formula	case	theory	remark	height of the Si valence band maximum above that of amorphous SiO2 [eV]	conduction band minimum of amorphous SiO2 relative to the Si conduction band minimum [eV]
stack of SiO2 on Si(001) under 1.5% biaxial tension	interface #1	TASK	one small model of the interface; the same calculation in HSE06 missed its lab check	3.34	4.43